First-principles data

Compound  Symmetry  System  Functional  Remark  Surface energy γ [J/m²]
Er4Pt3Ga (001) surface  Pmm2  -  DFT (r2SCAN)  -  1.06
Ti3SeS5 (011) surface  Pmn2_1  -  r2SCAN+rVV10  -  0.35
Sn4WO11 (001) surface  P2_1/c  -  DFT (r2SCAN)  -  0.83
CaBeO2 (01-11) surface  P3_121  -  DFT (r2SCAN)  -  1.42
ordered ScTe0.5Se0.5 (01-18) surface  R3m  -  DFT (r2SCAN)  -  0.74
CsGa6Sb7  P21  (103) surface  r2SCAN+rVV10  -  0.71
SrHfS3 (0001) surface  R-3  -  DFT (r2SCAN)  -  0.47
Sc5Ta2B12 (001) surface  Immm  -  DFT (r2SCAN)  -  0.95
Li2GeAs2 (100) surface  Fdd2  -  r2SCAN+rVV10  -  0.66
Sc3ZrH4S2  P3m1  (01-13) surface  DFT (PBEsol)  -  1.16
MoIr2 (001) surface  Pmmn  -  DFT (r2SCAN)  -  3.04
CO2 (302) surface  Pa-3  -  r2SCAN+rVV10  -  0.15
In3SbSe2  I4/mmm  (001) surface  r2SCAN+rVV10  -  0.48
Cs3KO  P63/mmc  (10-10) surface  DFT (r2SCAN)  perhaps lowered by a distortion  0.01
ordered Hf1.5Ti0.5Te (001) surface  P4mm  -  r2SCAN+D4  -  0.17
Ba3Ag2Si2Te8  I-42d  (100) surface  r2SCAN+rVV10  -  0.44
PtSnO4  P2/m  (102) surface  DFT (r2SCAN)  may be polar  1.56
AgP3 (101) surface  I-42d  -  DFT (r2SCAN)  -  0.50
Zr2P4O13S (110) surface  C2  -  r2SCAN+rVV10  -  0.73
Ag5InSn (11-1) surface  C2/c  -  DFT (r2SCAN)  -  0.74
Zn2Ga4O7F  R3m  (0001) surface  DFT (r2SCAN)  -  0.04
Sc6WO12 (10-14) surface  R-3  -  DFT (r2SCAN)  -  1.31
AgCuO2  P21/c  (11-1) surface  DFT (r2SCAN)  -  1.03
NbSbF10 (01-1) surface  P-1  -  r2SCAN+rVV10  -  0.14